First-principles data

Within rev-vdW-DF2, the reaction Ru(dmbd)* → Ru* + dmbd* on Ru(10-15) (dmbd: 2,3-dimethylbutadiene) (remark: this method puts whole depositions too far uphill) is found to have an energy of reaction with all species adsorbed separately of -0.19 eV. Within optB88-vdW//rev-vdW-DF2, CH2CHCCH(a) → CHCHCCH(a) + H(a) on the Mo(110) facet (remark: not checked against measurements) is found to have an energy of reaction with all species adsorbed separately of -0.33 eV. The etch step HBr(g) → Br (on 1 Sn) + H (on 1 O) (HBr splitting its H-Br bond, starting over Sn and O) on bare rutile SnO2(110) slab (simulation cell of 1.29 nm²) was studied in RPBE//r2SCAN+rVV10 (remark: not checked against measurements; sensitive to the slab's thickness), where its energy of the product state with respect to the non-interacting reactants equals -1.64 eV. Within r2SCAN+rVV10//rev-vdW-DF2, Ti(N(CH3)2)Cl2* → TiCl2* + N(CH3)2* on the N/Ti-terminated TiN(100) surface (remark: this method puts whole depositions too far uphill) is found to have an energy of reaction with all species adsorbed separately of 0.91 eV.